Calculated properties

We ran scalar-relativistic PBE0 on an isolated Cr⁰–Ba⁰ atom pair (lowest-energy state found, zero impact parameter, as a function of c.m. collision energy) (remark: not checked against measurements) and found that its r_min at 1000 eV is 0.617 Å and its r_min at 3000 eV is 0.4418 Å.

We ran scalar-relativistic ωB97M-V on an isolated Co⁰–Nb⁰ atom pair (lowest-energy state found, zero impact parameter, as a function of c.m. collision energy) (remark: not checked against measurements) and found that its r_min at 1000 eV is 0.597 Å and its r_min at 3000 eV is 0.4172 Å.

When an isolated Ba⁰–Hg⁰ atom pair (lowest-energy state found, zero impact parameter, as a function of c.m. collision energy) is calculated with scalar-relativistic PBE0 (remark: not checked against measurements), the r_min at 1000 eV is 0.785 Å and the r_min at 3000 eV is 0.577 Å.

We ran scalar-relativistic PBE0 on an isolated pair of neutral Be and C atoms (lowest electronic state found, head-on collision, by centre-of-mass energy) (remark: not checked against measurements) and found that its r_min at 1 eV is 1.202 Å, its r_min at 3 eV is 1.121 Å, its r_min at 10 eV is 0.949 Å, its r_min at 30 eV is 0.709 Å, its r_min at 100 eV is 0.4544 Å and its r_min at 300 eV is 0.2928 Å.

When an isolated As⁰–Sr⁰ atom pair (lowest-energy state found, zero impact parameter, as a function of c.m. collision energy) is calculated with scalar-relativistic MP2 (remark: not checked against measurements), the r_min at 1 eV is 2.184 Å, the r_min at 3 eV is 1.990 Å, the r_min at 10 eV is 1.715 Å, the r_min at 30 eV is 1.423 Å, the r_min at 100 eV is 1.118 Å and the r_min at 300 eV is 0.850 Å.

When an isolated O⁰–Ar⁰ atom pair (lowest-energy state found, zero impact parameter, as a function of c.m. collision energy) is calculated with scalar-relativistic MP2 (remark: not checked against measurements), the r_min at 1000 eV is 0.3437 Å and the r_min at 3000 eV is 0.2098 Å.

We ran scalar-relativistic LDA on an isolated P⁰–Tl⁰ atom pair (lowest-energy state found, zero impact parameter, as a function of c.m. collision energy) (remark: not checked against measurements; lacks spin-orbit coupling, which matters here) and found that its r_min at 1 eV is 1.830 Å, its r_min at 3 eV is 1.732 Å, its r_min at 10 eV is 1.557 Å, its r_min at 30 eV is 1.337 Å and its r_min at 100 eV is 1.068 Å.

We ran scalar-relativistic CCSD(T) on an isolated Ca⁰–Ge⁰ atom pair (lowest-energy state found, zero impact parameter, as a function of c.m. collision energy) (remark: not checked against measurements) and found that its r_min at 1000 eV is 0.526 Å and its r_min at 3000 eV is 0.3576 Å.

We ran scalar-relativistic ωB97M-V on an isolated K⁰–Cd⁰ atom pair (lowest-energy state found, zero impact parameter, as a function of c.m. collision energy) (remark: not checked against measurements) and found that its r_min at 1000 eV is 0.591 Å and its r_min at 3000 eV is 0.4006 Å.

When an isolated Be⁰–Hf⁰ atom pair (lowest-energy state found, zero impact parameter, as a function of c.m. collision energy) is calculated with scalar-relativistic Hartree-Fock (remark: not checked against measurements), the r_min at 300 eV is 0.576 Å, the r_min at 1000 eV is 0.3832 Å and the r_min at 3000 eV is 0.245 Å.

When an isolated As⁰–Sn⁰ atom pair (lowest-energy state found, zero impact parameter, as a function of c.m. collision energy) is calculated with scalar-relativistic LDA (remark: not checked against measurements), the r_min at 1000 eV is 0.654 Å and the r_min at 3000 eV is 0.4656 Å.

We ran scalar-relativistic PBE0 on an isolated neutral Te–Te atom pair (lowest-energy state found, zero impact parameter, as a function of c.m. collision energy) (remark: not checked against measurements) and found that its r_min at 1000 eV is 0.744 Å and its r_min at 3000 eV is 0.534 Å.

We ran scalar-relativistic PBE0 on an isolated Kr⁰–Pb⁰ atom pair (lowest-energy state found, zero impact parameter, as a function of c.m. collision energy) (remark: not checked against measurements) and found that its r_min at 300 eV is 0.976 Å, its r_min at 1000 eV is 0.722 Å and its r_min at 3000 eV is 0.524 Å.

When an isolated Pd⁰–Ba⁰ atom pair (lowest-energy state found, zero impact parameter, as a function of c.m. collision energy) is calculated with scalar-relativistic CCSD(T) (remark: not checked against measurements), the r_min at 1 eV is 1.906 Å, the r_min at 3 eV is 1.829 Å, the r_min at 10 eV is 1.670 Å, the r_min at 30 eV is 1.467 Å, the r_min at 100 eV is 1.214 Å and the r_min at 300 eV is 0.982 Å.

When an isolated Ni⁰–Pt⁰ atom pair (lowest-energy state found, zero impact parameter, as a function of c.m. collision energy) is calculated with scalar-relativistic LDA (remark: not checked against measurements; lacks spin-orbit coupling, which matters here), the r_min at 1 eV is 1.657 Å, the r_min at 3 eV is 1.606 Å, the r_min at 10 eV is 1.485 Å, the r_min at 30 eV is 1.312 Å and the r_min at 100 eV is 1.081 Å.

We ran scalar-relativistic LDA on an isolated B⁰–Ge⁰ atom pair (lowest-energy state found, zero impact parameter, as a function of c.m. collision energy) (remark: not checked against measurements) and found that its r_min at 1000 eV is 0.338 Å and its r_min at 3000 eV is 0.2053 Å.

When an isolated Rh⁰–W⁰ atom pair (lowest-energy state found, zero impact parameter, as a function of c.m. collision energy) is calculated with scalar-relativistic ωB97M-V (remark: not checked against measurements), the r_min at 300 eV is 0.946 Å, the r_min at 1000 eV is 0.721 Å and the r_min at 3000 eV is 0.531 Å.

We ran scalar-relativistic Hartree-Fock on an isolated neutral Li–Li atom pair (lowest-energy state found, zero impact parameter, as a function of c.m. collision energy) (remark: not checked against measurements) and found that its r_min at 1 eV is 1.862 Å, its r_min at 3 eV is 1.372 Å, its r_min at 10 eV is 0.864 Å, its r_min at 30 eV is 0.598 Å, its r_min at 100 eV is 0.3695 Å and its r_min at 300 eV is 0.1973 Å.

We ran scalar-relativistic PBE0 on an isolated Kr⁰–Bi⁰ atom pair (lowest-energy state found, zero impact parameter, as a function of c.m. collision energy) (remark: not checked against measurements) and found that its r_min at 300 eV is 0.984 Å, its r_min at 1000 eV is 0.727 Å and its r_min at 3000 eV is 0.526 Å.

When an isolated Ag⁰–Au⁰ atom pair (lowest-energy state found, zero impact parameter, as a function of c.m. collision energy) is calculated with scalar-relativistic CCSD(T) (remark: not checked against measurements), the r_min at 1 eV is 2.006 Å, the r_min at 3 eV is 1.915 Å, the r_min at 10 eV is 1.742 Å, the r_min at 30 eV is 1.526 Å, the r_min at 100 eV is 1.253 Å and the r_min at 300 eV is 0.998 Å.

When an isolated Be⁰–Nb⁰ atom pair (lowest-energy state found, zero impact parameter, as a function of c.m. collision energy) is calculated with scalar-relativistic PBE0 (remark: not checked against measurements), the r_min at 1000 eV is 0.3511 Å and the r_min at 3000 eV is 0.2084 Å.

We ran scalar-relativistic CCSD(T) on an isolated Si⁰–Ni⁰ atom pair (lowest-energy state found, zero impact parameter, as a function of c.m. collision energy) (remark: not checked against measurements) and found that its r_min at 1 eV is 1.530 Å, its r_min at 3 eV is 1.459 Å, its r_min at 10 eV is 1.307 Å, its r_min at 30 eV is 1.106 Å, its r_min at 300 eV is 0.675 Å and its r_min at 1000 eV is 0.4572 Å.

We ran scalar-relativistic Hartree-Fock on an isolated H⁰–O⁰ atom pair (lowest-energy state found, zero impact parameter, as a function of c.m. collision energy) (remark: not checked against measurements) and found that its r_min at 1 eV is 0.685 Å, its r_min at 3 eV is 0.644 Å, its r_min at 10 eV is 0.557 Å, its r_min at 30 eV is 0.442 Å, its r_min at 100 eV is 0.2972 Å and its r_min at 300 eV is 0.1726 Å.

When an isolated Al⁰–In⁰ atom pair (lowest-energy state found, zero impact parameter, as a function of c.m. collision energy) is calculated with scalar-relativistic PBE0 (remark: not checked against measurements), the r_min at 1 eV is 1.989 Å, the r_min at 3 eV is 1.842 Å, the r_min at 10 eV is 1.586 Å, the r_min at 30 eV is 1.303 Å, the r_min at 100 eV is 1.015 Å and the r_min at 300 eV is 0.780 Å.

When an isolated Cr⁰–Fe⁰ atom pair (lowest-energy state found, zero impact parameter, as a function of c.m. collision energy) is calculated with scalar-relativistic Hartree-Fock (remark: not checked against measurements), the r_min at 3 eV is 1.942 Å, the r_min at 10 eV is 1.517 Å, the r_min at 30 eV is 1.175 Å, the r_min at 100 eV is 0.903 Å, the r_min at 300 eV is 0.695 Å and the r_min at 1000 eV is 0.511 Å.

We ran scalar-relativistic CCSD(T) on an isolated Ga⁰–Br⁰ atom pair (lowest-energy state found, zero impact parameter, as a function of c.m. collision energy) (remark: not checked against measurements) and found that its r_min at 1 eV is 1.723 Å, its r_min at 3 eV is 1.657 Å, its r_min at 10 eV is 1.509 Å, its r_min at 30 eV is 1.301 Å, its r_min at 100 eV is 1.033 Å and its r_min at 300 eV is 0.809 Å.

When an isolated pair of neutral Rb and Os atoms (lowest electronic state found, head-on collision, by centre-of-mass energy) is calculated with scalar-relativistic ωB97M-V (remark: not checked against measurements; lacks spin-orbit coupling, which matters here), the r_min at 1 eV is 2.144 Å, the r_min at 3 eV is 1.958 Å, the r_min at 10 eV is 1.692 Å, the r_min at 30 eV is 1.456 Å and the r_min at 100 eV is 1.182 Å.

We ran scalar-relativistic LDA on an isolated Ne⁰–Pd⁰ atom pair (lowest-energy state found, zero impact parameter, as a function of c.m. collision energy) (remark: not checked against measurements) and found that its r_min at 1000 eV is 0.4837 Å and its r_min at 3000 eV is 0.3173 Å.

We ran scalar-relativistic Hartree-Fock on an isolated neutral As–As atom pair (lowest-energy state found, zero impact parameter, as a function of c.m. collision energy) (remark: not checked against measurements) and found that its r_min at 1000 eV is 0.596 Å and its r_min at 3000 eV is 0.4147 Å.

When an isolated Na⁰–Ir⁰ atom pair (lowest-energy state found, zero impact parameter, as a function of c.m. collision energy) is calculated with scalar-relativistic Hartree-Fock (remark: not checked against measurements; lacks spin-orbit coupling, which matters here), the r_min at 1 eV is 2.102 Å, the r_min at 3 eV is 1.869 Å, the r_min at 10 eV is 1.560 Å, the r_min at 30 eV is 1.275 Å and the r_min at 100 eV is 1.002 Å.

When an isolated Sc⁰–Rh⁰ atom pair (lowest-energy state found, zero impact parameter, as a function of c.m. collision energy) is calculated with scalar-relativistic ωB97M-V (remark: not checked against measurements), the r_min at 1000 eV is 0.587 Å and the r_min at 3000 eV is 0.4025 Å.

We ran scalar-relativistic PBE0 on an isolated C⁰–Cr⁰ atom pair (lowest-energy state found, zero impact parameter, as a function of c.m. collision energy) (remark: not checked against measurements) and found that its r_min at 1000 eV is 0.3305 Å and its r_min at 3000 eV is 0.2032 Å.